Computed values

Crystal; Space group; System; Theory; Remark; Result; measured
(10-10) BiPbK surface; P63mc; 4.0-Å-thick slab; DFT-PBEsol; -; computed minimum direct energy gap 0.426 eV; -
MgZrSc5Sn; Amm2; -; DFT-PBEsol; -; bulk elastic modulus 67 GPa; -
Zn8S3Te5; Pm; Al substituting for Zn (site 6 of 8), 1 in 16; hybrid DFT (HSE06); -; substitution energy 1.12 eV; -
BiNa3; P-3c1; -; vdW-DF2; doubtful: it includes the strain energy of another functional's geometry; E_f -0.46 eV per atom; BiNa3 (P63/mmc): formation enthalpy = -190.5 kJ/mol
Ca2BN2F; Pnma; silicon incorporated on the boron sublattice (SiB), 1 out of 8; M05-2X; -; "computed largest Eg near the Fermi energy 4.302 eV; computed electronic gap between occupied and empty levels 4.302 eV; total spin moment ms of the cell 1 μ_B; highest spin moment of any atom 0.141 μ_B"; -
(1 1 1) Fe3W surface; Pm-3m; 6.2-Å-thick slab; LDA (VWN); -; net spin moment 0.63 μB per atom; -
ilmenite-type ZnGeO3; -; lead incorporated on the zinc sublattice (PbZn), 1 out of 8; WC; doubtful: it includes the strain energy of another functional's geometry; substitution energy 2.59 eV; -
In3Ga4P7; R3m; -; GFN1-xTB (tight binding); -; "single-crystal elastic constant C44 28.87 GPa; Voigt-Reuss-Hill Poisson ratio ν_VRH 0.300; empirically predicted hardness HV 4.936 GPa"; -
ordered Sc0.6Ga0.4N; Immm; -; MS-PBEl; -; computed band gap 1.22 eV; -
GdScGe; I4/mmm; (001) surface, 15.5 Å film; DFT (r2SCAN); -; net spin moment 2.66 μB per atom; -
AgBaSeF; P4/nmm; -; DFT (r2SCAN); -; computed band gap 1.75 eV; -
CaPt2Au4; I4/mmm; -; MACE-MPA-0 (machine-learned potential); -; "single-crystal elastic constant C44 19.59 GPa; largest normal-mode wavenumber at the simulation cell's Brillouin-zone center 164.6 cm⁻¹; Voigt-Reuss-Hill Poisson ratio ν_VRH 0.392; isotropic aggregate VP 3.184 km s⁻¹; transverse sound velocity vt of the polycrystalline aggregate 1.342 km s⁻¹; θD^el 168.9 K"; -
WTa4Te10; Cm; neutral tantalum-site vacancy (VTa) (site 4 of 4), supercell size: 45 atoms; hybrid DFT (HSE06); -; near-Fermi-level density of states (DOS, window half-width ≈ 0.4 eV) 0.502 states/eV per atom; -
(0 0 1) BaSiSe3 surface; C2/m; 16.0-Å-thick slab; DFT (r2SCAN); -; valence band maximum below the vacuum level 5.16 eV; -
(0 0 1) ScNdGe surface; I4/mmm; 7.9-Å-thick slab; DFT-PBEsol; -; "spin polarisation near the Fermi level 85.16 %; highest spin moment of any atom 3.417 μ_B"; -
alpha-TeO2; P41212; Mo substituting for Te, 12.5% Mo; DSH; doubtful: differences from other cells or methods may come from unequal k-meshes, smearings or other settings; highest spin moment of any atom 1.258 μ_B; -